[RPBE//rev-vdW-DF2] reaction Al(acac)(CH3)* → Al(acac)* + CH3* on Al-terminated θ-CuAl2(001), acac: acetylacetonate (remark: this method puts whole depositions too far uphill; the surface itself rearranges): reaction energy with each species adsorbed separately = 0.91 eV